formula; case; method; remark; result
the reaction cyclo[C(CCH)CCHCHCHCH]* → cyclo[C(C)CCHCHCHCH]* + CH* on Mo(110) precovered with 10.7 O per nm²; 1.12 nm² cell; rev-vdW-DF2; "this method missed its lab check on clean surfaces' barriers; the layer has a lower arrangement that the search missed; the barrier may be too high, as the path starts above the reactants' lowest state; the layer rearranges into a higher form than its reference, and a lower one may exist"; "reverse activation barrier from the separately adsorbed products 1.56 eV; energy of the transition state less that on the clean surface, both relative to the gas 2.12 eV"
the reaction Ru(acac)2(CO)2* → Ru(CH3C(O)CHC(CH2)O)(acac)(CO)2* + H* on Ru(0001) precovered with 15.7 Si per nm²; 1.59 nm² cell, acac: acetylacetonate; RPBE//rev-vdW-DF2; "an adsorbed state may be short-lived; the search may have missed a lower arrangement of the layer; the barrier may be too low, as DFT didn't follow the whole path"; reverse activation barrier from the separately adsorbed products 1.74 eV